Simulation summary

compound, functional, remark, reaction energy for separately adsorbed reactants and products [eV]
elementary step cyclo[C(CH2CH3)CH2CH2CH2CH2]* → cyclo[C(CH2CH3)CH2CH2CH2CH]* + H* on the Ru(0001) surface, rev-vdW-DF2, not checked against measurements, -0.80